Calculations on a S-on-O substitution in α-aluminium oxide (charge +1, spin 1/2, about C2 symmetry, nucleus: Al with 6 O at 1.84 to 2.06 Å, 4.74 Å from the atom with the most spin, mean of 2 alike) with DD-PBE0 on HSE06 geometries (remark: this charge is never the stable one) yield an e²qQ/h of ²⁷Al of 3.59 MHz and a Voronoi atomic spin population ρ of 0.004 electrons.
With TASK, we obtain for Ge_Hf defect near the interface between amorphous HfO2 and the amorphous SiO2 beneath it (0.1 Å into the amorphous HfO2 from interface 2, at a site bonded to 7 O) (remark: one site in one model; a metastable level in HSE06; the same calculation in HSE06 missed its lab check) an ε(0/-1) − E_VBM, a-HfO2 of 3.22 eV.
Calculations on an O atom (bonded to 2 In and 1 Zn; 2.77 Å from the defect) at interstitial H (charge -1; as H on metal; nearest metals Zn at 2.0 Å, In at 2.0 Å, Zn at 2.0 Å, Zn at 2.3 Å and Zn at 3.1 Å) in amorphous ternary oxide containing indium and zinc in a mole ratio of 2 to 1 with HSE06 on r2SCAN geometries (remark: such values missed their lab check; a learned potential made the glass; it may ionize in a larger cell; usually not the lowest form at this charge) yield an oxygen-17 quadrupolar coupling C_Q of 4.56 MHz.
Calculations on the band of the O-C stretch of CH bonded to two C and O (mixed with the Si-O stretch of OH bonded to Si; the lower in wavenumber of 2 such; one mode per cell) at the reacting site after the step O-SiMe3* + [AlMe2(OiPr)]2 → O-Al2Me3(OiPr)2* + SiMe4 (earlier: SiMe3(NMe2) binds at O-H and loses NMe2 as HNMe2) on OH-terminated α-cristobalite SiO2(101) with 4.9 single Si-OH groups per nm² (1.6 nm² cell) with rev-vdW-DF2 (remark: such values missed their lab check in r2SCAN+rVV10; the product may have lower forms) yield a harmonic frequency ω of 937 1/cm.
With r2SCAN on HSE06 geometries, we obtain for a W-on-Zr substitution in monoclinic zirconium oxide in P2_1/c (charge 0, spin 1, about C1 symmetry, nucleus: Zr with 7 O at 2.05 to 2.28 Å, 3.44 Å from the atom with the most spin) (remark: not checked against measurements) an e²qQ/h (⁹¹Zr) of -21.0 MHz.
With PBEsol on HSE06 geometries, we obtain for a Mg-on-B substitution in c-boron nitride (charge 0, spin 1/2, about C3v symmetry, nucleus: N with 4 B at 1.56 Å, 4.85 Å from the atom with the most spin, mean of 3 alike) an isotropic ¹⁴N hfcc of 0.53 MHz, a dipolar hyperfine coupling T of ¹⁴N (A∥ = A_iso + 2T) of 0.81 MHz, a ¹⁴N nuclear quadrupole coupling constant of 0.07 MHz and a Voronoi atomic spin population ρ of 0.012 electrons.
Calculations on gaseous B(CF3)2 (name: bis(trifluoromethyl)boron) with binary-encounter-Bethe (BEB) theory on G0W0 levels//ωB97X-D3(BJ) (remark: this method missed its lab check) yield a peak electron-impact TICS of 11.4 Å².
Calculations on Lu on Hf's site next to S on O's site in monoclinic HfO2 in P21/c (charge +3, on the O site with 3 Hf at 2.04 to 2.14 Å) with DFT-r2SCAN (remark: such values missed their lab check, which had only other elements) yield an initial-state Hf 4f BE shift vs. pristine bulk (one atom at 2.8 Å from the defect center, lower-valued of 2 distinct environments there) of 0.50 eV, an initial-state chemical shift of the hafnium 4f binding energy, referenced to the perfect lattice, for the atom with the higher value of 2 distinct kinds lying 2.8 Å from the centre of the defect of 0.57 eV, a Hf 4f binding energy shift relative to defect-free bulk in the initial-state approximation (single atom 3.5 Å from the defect centre) of 0.68 eV and a Hf 4f binding energy shift relative to defect-free bulk in the initial-state approximation (single atom 4.7 Å from the defect centre) of 0.88 eV.
Calculations on CH3CH2OH* dissociation to CH3CH2O* + H* at the (111) surface of platinum with RPBE//rev-vdW-DF2 (remark: not checked against measurements) yield a ΔE_rxn (species adsorbed separately) of 0.80 eV.
With PBEsol ΔSCF on r2SCAN+rVV10 geometries, we obtain for a surface Zn atom (bonded to 3 O, and to I of the adsorbate; 1.4 Å below the adsorbate-free surface's top heavy atom) beside the adsorbed product of the step O-H* + SnI4 → O-SnI3* + HI on hydroxyl-covered wurtzite-type ZnO(0001) bearing 5.6 bridge-bonded OH groups per square nanometer (coverage 0.92 per nm²) (remark: its lab check passed, but had no case like this; the slab has an unscreened polarization field; the slab's own field lowers the top's lines by roughly 0.2 eV against the substrate's; the product may have lower forms) a XPS chemical shift of Zn 2p3/2 from the substrate component of 0.23 eV.
Calculations on gaseous AlCpH2 (name: (cyclopentadienyl)dihydridoaluminium) with G0W0@ωB97X-D3(BJ)//ωB97X-D3(BJ) yield an ionization energy of occupied level 1, counted from the highest, degenerate levels grouped of 8.7 eV.
With r2SCAN+rVV10, we obtain for the reaction Ge-S + HCl → Ge-Cl + H-S of one molecule with one Ge-S bond in a-GeS2 (at one 2.35 Å bond picked for a low transition state, with the attacked Ge bonded to 2 S, and the leaving S to 2 Ge at an angle of 83° to the bond) (remark: a learned potential made the glass; the attacked bond doesn't fully break) a calculated HOMO–LUMO gap of the transition-state cell at Γ of 1.93 eV and a calculated E_g(Γ) of the product cell of 2.00 eV.